At the LDA level, platinum (space group Fm-3m) shows a density of states within about 0.2 eV of the Fermi level of 1.746 states/eV per atom, a mean Fermi velocity of 4.520 10⁵ m/s, a Drude plasma energy (mean over directions) of 9.050 eV and a resistivity times mean free path, ρλ (mean over directions) of 3.369 10⁻¹⁶ Ω m². In experiments on it, the plasma energy is 6.6 eV (300 K, infrared Drude fit). At the rSCAN level, Hf2Ti3CN4 (space group R-3m) shows a density of states within about 0.2 eV of the Fermi level of 0.365 states/eV per atom.